r2SCAN meta-GGA predicts that B7O3N5 (R3m, no. 160) has an electronic permittivity by r2SCAN of 3.96.
strained cells' levels (r2SCAN, without spin-orbit coupling) predicts that ZnCo2Se4 (Fd-3m) (temperature: 600, bands: hse06, carriers: electrons, doping: 19) has an electrons' deformation potential of 2.1 eV.
r2SCAN meta-GGA predicts that 2H-AgNiO2 (P63/mmc) has a density of 7.29 g/cm³, an energy above competing phases of -44 meV/atom, a cohesive energy of 4.11 eV/atom and a states at Fermi level of 0.38 per eV per atom.
r2SCAN meta-GGA gives NaBa4Be2Zr2B6O18ICl2 (P42nm) (remark: without LO-TO splitting) a top optical phonon of 1393 cm⁻¹.
r2SCAN+U gives CuPtO2 (Pmna, no. 53) a calculated least direct gap of 0.96 eV.
HSE06 hybrid DFT gives NaCoPtO4 (Pmmn, no. 59) a calculated least direct gap of 3.53 eV.
HSE06 hybrid DFT gives Ca5(BO3)3F (Cm, no. 8) a calculated least direct gap of 6.04 eV.
GW (G₀W₀@r2SCAN) predicts that Be3SiAs2Te2 (P-4m2) (start: r²SCAN) has a calculated band gap of 1.88 eV.
HSE06 hybrid DFT gives Hg2CdZnSeS3 (Cm, no. 8) a calculated band gap of 1.21 eV.
Boltzmann equation in PET-MAD, on a structure that the potential relaxed and DFT didn't gives rock-salt YN (Fm-3m) (temperature: 300) a share of the lattice thermal conductivity that is tunnelling between modes at 300 K by the Boltzmann equation in a learned potential of 0.95 %, a share of the heat-carrying phonons' scattering that is by four-phonon collisions at 300 K by the Boltzmann equation in a learned potential of 7.6 %, a free path beyond which half of the heat is carried at 300 K by the Boltzmann equation in a learned potential of 37.6 nm, a lattice thermal conductivity along a at 300 K by the Boltzmann equation in a learned potential of 16.71 W/(m K), a lattice thermal conductivity along b at 300 K by the Boltzmann equation in a learned potential of 16.71 W/(m K) and a lattice thermal conductivity along c at 300 K by the Boltzmann equation in a learned potential of 16.71 W/(m K).
r2SCAN with independent particles and HSE06's gap, at long wavelengths predicts that CuAu-ordered Ga2SbAs (P-4m2) has a long-wave birefringence by independent particles of 0.040 and a long-wave refractive index by independent particles of 3.51.
r2SCAN's bands with HSE06's correction to the gap (with spin-orbit coupling) gives AgCu2PSe4 (I-42m, no. 121) (temperature: 600, carriers: holes, doping: 19) a calculated band gap with spin-orbit coupling of 1.23 eV.
r2SCAN+rVV10 gives dipotassium pentaselenide (K2Se5) (Cmcm, no. 63) a net moment of 0.00 μB per atom.
HSE06 hybrid DFT gives BaAs2O6 (P63/mcm) (temperature: 300) a lattice thermal conductivity in its best direction at 300 K by the Boltzmann equation in HSE06 of 16.70 W/(m K), a mean lattice thermal conductivity with one isotope of each element at 300 K by the Boltzmann equation in HSE06 of 13.29 W/(m K), a share of the heat-carrying phonons' scattering that is by four-phonon collisions at 300 K by the Boltzmann equation in HSE06 of 3.5 %, a free path beyond which half of the heat is carried at 300 K by the Boltzmann equation in HSE06 of 30.0 nm, a lattice thermal conductivity along a at 300 K by the Boltzmann equation in HSE06 of 16.70 W/(m K) and a lattice thermal conductivity along b at 300 K by the Boltzmann equation in HSE06 of 16.70 W/(m K).
AMSET without the carriers' screening of phonons (r2SCAN's bands fitted to HSE06's, with spin-orbit coupling) predicts that Cu3Au3Ta2Te8 (R3m, no. 160) (temperature: 600, bands: hse06, carriers: electrons, doping: 19) has a Seebeck coefficient with 10¹⁹ electrons per cm³ at 600 K by AMSET of -499 μV/K.
r2SCAN+rVV10 gives MgCdSb4 (F222, no. 22) a volume of 31.0 Å³ per atom.